DFT-HSE06 run on K3Tm2ScSe6 in C2/m (remark: 4f levels left out) finished: calculated Eg^dir = 3.21 eV
r2SCAN+rVV10 run on Sr2Si2Se5 in P21/c finished: calculated Eg^dir = 2.50 eV
r2SCAN+U run on PrCu3Ru4O12 in Im-3 finished: copper electric field gradient (Vzz) = -8.29 ×10²¹ V/m², EFG asymmetry parameter η at the Cu site = 0.29, Cu quadrupolar coupling magnitude = 44.1 MHz, highest NQR transition frequency for Cu = 22.4 MHz, ruthenium electric field gradient (Vzz) = -4.03 ×10²¹ V/m², EFG asymmetry parameter η at the Ru site = 0.95
DFT-r2SCAN run on PtMn2Ta in P4/mmm finished: absolute value of the spin moment μS at the Ta site (SOC included) = 0.88 μ_B, absolute value of the spin moment μS at the Mn site (SOC included) = 3.13 μ_B, total spin mag. moment incl. SO coupling = 4.97 μB per formula unit
DFT-r2SCAN run on Sc2O2Se in I4/mmm finished: electron effective mass in the ab plane = 1.8 m_e
DFT-r2SCAN run on FeMnNbGe in F-43m finished: unscreened free-carrier plasma energy ħω_p = 2.64 eV, lowest plasmon energy = 20.29 eV, opaque-surface solar absorptance α_sol = 45 %, luminous transmittance of a 10 nm thick film = 24 %, mean imaginary part of the interband dielectric function from 800 to 2500 nm = 39
DFT-r2SCAN run on AuPdYLa in Amm2 (remark: metallic, and in good metals electrons carry most of the heat) finished: B/G = 3.31, longitudinal speed of sound = 3.54 km/s, transverse acoustic velocity = 1.64 km/s, average elastic wave velocity vm = 1.85 km/s, ΘD = 189 K, glass limit of κ_lat = 0.44 W m-1 K-1
r2SCAN+U+rVV10 shifted to the HSE06 gap run on PuFe2Cl8 in C2/m finished: long-wavelength refractive index = 2.46, electronic contribution to the dielectric constant = 6.04, optical constant n at 589 nm = 1.81, Δn (long-wavelength limit) = 1.349, birefringence at 589 nm = 0.367, direct absorption onset at α = 1 μm⁻¹ = 0.66 eV